Calculated properties

We ran HSE06 on r2SCAN geometries on an H atom (of a hydroxyl; nearest O at 0.971 and 2.50 Å; its O has Zn at 2.00 Å (which has 4 O), In at 2.33 Å (5 O), In at 2.48 Å (4 O)) at interstitial H (charge -1; as a hydroxyl; nearest metals Zn at 2.5 Å, In at 2.8 Å, Ga at 2.9 Å, In at 2.9 Å and Ga at 3.5 Å) in amorphous InGaZnO4 of low density (4.75 g/cm³) (remark: such values missed their lab check, which had only other elements; a learned potential made the glass; it may ionize in a larger cell; metals trap two of the electrons, and in HSE06 such forms are almost never as stable as charge +1; includes a lasting rearrangement of the glass) and found that its C_Q (e²qQ/h) of ²H is 0.293 MHz and its asymmetry parameter η of the electric field gradient tensor is 0.03.